Formula	Case	Theory	Remark	Most stable defect charge state at the valence-band edge of 4H-SiC [e]	Lowest-formation-energy charge state at the 4H-SiC conduction band minimum [e]
near-interface Si_C centre for SiO2 on the polar faces of 4H-SiC, interface model 3	distance 3.0 Å into the 4H-SiC layer from interface 2, 4H-SiC C-face (000-1) / SiO2, site with 4 bonds to Si	DFT-r2SCAN	one site in one model; shallow levels aren't counted	1	0.00